Simulation summary

HSE06-D3//r²SCAN+rVV10 gives aniline adsorbed on amorphous SiO2 with 2.1 OSiMe3 and 2.1 OH per nm² (non-dissociative adsorption, θ = 0.69 nm⁻²) (remark: not checked against measurements; distant slab atoms move, so it may depend on the cell's size; one small patch, and a learned potential made the glass; the surface is metastable, as it has a lower form) a ΔE_ads (negative means binding) of -0.82 eV. vdW-DF2 predicts that H₂S on unpassivated, bare Ni(100) (non-dissociative adsorption, θ = 1.04 nm⁻²) (remark: the same calculation in r2SCAN+rVV10 missed its lab check; at best metastable, as a reacted form is lower in r2SCAN+rVV10) has a ΔE_ads (negative means binding) of -0.51 eV.